Formula; System; Theory; Remark; Result
dried amorphous SiO2 surface with strained, exposed Si and a free OH density of 1.4 nm⁻²; "C atom (bonded to 3 H and C; 0.4 Å below the adsorbate-free surface's top heavy atom; one of 2 alike) of intact adsorbed AlEt3, adsorbate coverage of 0.69 per nm²"; r²SCAN ΔSCF on r²SCAN+rVV10 geometries; "not checked against measurements; one small patch, and a learned potential made the glass; the surface is metastable, as it has a lower form; at best metastable, as a reacted form is lower"; "carbon 1s core-electron binding energy shift (ΔCEBE) relative to the C site bonded to 3 H and one C in gaseous Al(C2H5)3 -0.77 eV; carbon 1s initial-state core-level shift relative to C bonded to 3 H and C in gaseous AlEt3 0.13 eV; screening-induced part of the C 1s core-level shift relative to the C bonded to 3 H and C in free Al(C2H5)3 molecules -0.90 eV"
a-HfO2 functionalized with OH at 6.7 groups/nm²; "C atom (in a molecule with no bond to the surface; bonded to H, C and S; one of 2 alike) of intact adsorbed thiophene, adsorbate coverage of 0.84 per nm²"; r²SCAN ΔSCF on r²SCAN+rVV10 geometries; "not checked against measurements; one small patch, and a learned potential made the glass"; "core-level C 1s binding-energy shift (relative to C bonded to H, C and S in gaseous thiophene) -1.09 eV; initial-state part of the C 1s shift (relative to C bonded to H, C and S in gaseous thiophene) 0.15 eV; final-state (screening) part of the C 1s shift (relative to C bonded to H, C and S in gaseous thiophene) -1.24 eV"